tetragonal CsLuO2 (space group P4/nmm) / r2SCAN+rVV10 / computed lowest direct bandgap: 3.45 eV
hexagonal CsHg2Zn2Sb3 (space group P63/mmc) / r2SCAN+rVV10 / magnetic moment: 0.00 μB/atom
cubic TlCuS (space group P213) / r2SCAN+rVV10 / cell volume per atom: 20.8 Å³/atom
rhombohedral Ca4P2Te (space group R-3m) / HSE06 / computed band gap E_g: 2.15 eV